Within DD-PBE0 on HSE06 geometries, the H interstitial adjacent to the F interstitial (H_i–F_i) in c-In2O3 (charge +1, spin 1/2, about C1 symmetry, nucleus: In with 6 O at 2.08 to 2.27 Å, 2.27 Å from the atom with the most spin) (remark: the defect's images may have set the spin's place) is found to have a ¹¹⁵In nuclear quadrupole coupling constant of 246 MHz and a spin-up minus spin-down electron count in the atom's Voronoi cell of -0.009 electrons. An In vacancy adjacent to a Sn-for-In substitution (V_In–Sn_In) in InGaZnO4 (space group P2/m) (Ga and Zn ordered in rows, charge -1, spin 1/2, on the In site with 6 O at a mean 2.19 Å and the In site with 6 O at a mean 2.19 Å, about C1 symmetry, nucleus: In with 6 O at 2.13 to 2.22 Å, 5.06 Å from the atom with the most spin) was studied in DFT-HSE06, where its ¹¹⁵In nuclear quadrupole coupling constant equals 153 MHz, its electric field gradient asymmetry parameter equals 0.78 and its spin-up minus spin-down electron count in the atom's Voronoi cell equals 0.000 electrons.